DFT results

Calculations on TaFeIr2 (P4/mmm) with DFT-r2SCAN yield a field gradient Vzz (Ta) of -5.62 ×10²¹ V/m², a field gradient's asymmetry (Ta) of 0.00, a quadrupole coupling size (Ta) of 431 MHz, a highest NQR line (Ta) of 92.4 MHz, a field gradient Vzz (Fe) of 8.63 ×10²¹ V/m² and a field gradient's asymmetry (Fe) of 0.00.
With DFT-r2SCAN, we obtain for Zr2TaGe2 (P4/mbm) a bulk modulus of 156 GPa.
With r²SCAN+rVV10, we obtain for Rb2B2Se7 (C2/c) a field gradient Vzz (Rb) of 1.71 ×10²¹ V/m², a field gradient's asymmetry (Rb) of 0.50, a quadrupole coupling size (Rb) of 5.52 MHz, a highest NQR line (Rb) of 2.87 MHz, a field gradient Vzz (B) of 0.24 ×10²¹ V/m² and a field gradient's asymmetry (B) of 0.83.
Calculations on LiSrGdSe3 (C2/m) with r²SCAN+rVV10 shifted to the HSE06 gap yield a refractive index at 589 nm (along c) of 2.53, a refractive index at 589 nm (perpendicular to the bc plane) of 2.60 and a refractive index at 589 nm (along b) of 2.61.
Calculations on Ni5Pd (Pmmn) with DFT-r2SCAN yield a mean Bader charge (Ni) of 0.08 e and a mean Bader charge (Pd) of -0.39 e.
With DFT-r2SCAN, we obtain for Nb2Pd8In (C2/m) a states at the Fermi level of 0.56 per eV per atom.
Calculations on MnSb3(PO4)4 (Pm) with r²SCAN+U yield a volume of 13.3 Å³/atom.
Calculations on BaAlSn3 (Cmcm) with DFT-r2SCAN yield a reflectance (450 nm) of 60 %, a reflectance (550 nm) of 59 %, a reflectance (633 nm) of 60 % and a reflectance (650 nm) of 60 %.
With DFT-r2SCAN, we obtain for Sc4HfZr (C2/c) a net spin moment (with spin-orbit coupling) of 1.66 μB per formula unit.
With DFT-r2SCAN, we obtain for Nb3Ag (Cmmm) an absorption of a small sphere in water (400 to 700 nm) of 13 μm²/μm³ and an absorption of a small sphere in water (700 to 1350 nm) of 3.1 μm²/μm³.
Calculations on ordered Sr0.5Ca1.5CuO3 (Cm) with DFT-r2SCAN yield a bulk modulus of 120 GPa.
Calculations on NbBSe (R-3m) with r²SCAN+rVV10 yield a bulk modulus of 77 GPa.
With DFT-r2SCAN, we obtain for BaRh3Zn2 (P6/mmm) a formation energy of -0.35 eV/atom.
Calculations on NiPNO5 (Pmn21) with r²SCAN+U+rVV10 yield a largest spin moment within a sphere of 1.66 μB and a best other order less best altermagnet of -0.7 meV per magnetic atom.
Calculations on Cs4AuBr7 (C2/m) with r²SCAN+rVV10 yield a mean Bader basin volume (Cs) of 39.6 Å³, a mean Bader basin volume (Au) of 28.8 Å³ and a mean Bader basin volume (Br) of 41.1 Å³.
Calculations on ScZr3Fe8 (R3m) with DFT-r2SCAN yield a shear modulus of 81.9 GPa, a Young's modulus of 204 GPa, a Poisson ratio of 0.24, a density of 7.15 g/cm³, a hydrostatic bulk modulus of 133 GPa and a universal anisotropy index of 0.11.
With DFT-r2SCAN, we obtain for BaPt2As2 (C2/m) a plasma frequency of 0.47 eV, a rms Fermi velocity of 2.24 ×10⁵ m/s, a resistivity times mean free path of 573 ×10⁻¹⁶ Ω m², a lowest plasma frequency of 0.32 eV, a highest plasma frequency of 0.64 eV and a resistivity times mean free path along best axis of 329 ×10⁻¹⁶ Ω m².
With DFT-r2SCAN, we obtain for CaInGa4 (P6/mmm) an interband ε2 (3 eV) of 8.8 and an interband ε2 (5 eV) of 4.3.
With DFT-r2SCAN, we obtain for Gd3CuAl3Ge2 (P-62m) a states at the Fermi level of 0.39 per eV per atom.
Calculations on NiAu2 (I4/mmm) with DFT-r2SCAN yield an absorption of a small sphere in water (400 to 700 nm) of 19 μm²/μm³ and an absorption of a small sphere in water (700 to 1350 nm) of 3.7 μm²/μm³.
Calculations on AgAuBi (P4/nmm) with DFT-r2SCAN yield a nearest neighbours (Ag–Au) of 2.89 Å and a nearest neighbours (Au–Bi) of 2.94 Å.
Calculations on CH4N4O2 (Fdd2) with r²SCAN+rVV10 yield an electron density of states mass of 7.8 m_e, an effective density of conduction states at 300 K of 5.4e+20 per cm³, a distance to the next conduction band of 0.00 eV, a hole mass of 4.8 m_e, a hole density of states mass of 5.3 m_e and an effective density of valence states at 300 K of 3e+20 per cm³.
With DFT-r2SCAN, we obtain for CaCrCoP2 (I-4m2) a quadrupole coupling size (Cr) of 6.79 MHz, a highest NQR line (Cr) of 3.40 MHz, a field gradient Vzz (Co) of -0.69 ×10²¹ V/m², a field gradient's asymmetry (Co) of 0.00, a quadrupole coupling size (Co) of 7.05 MHz and a highest NQR line (Co) of 1.51 MHz.
With DFT-r2SCAN, we obtain for ScRu6Ga5 (Immm) a formation energy of -0.42 eV/atom.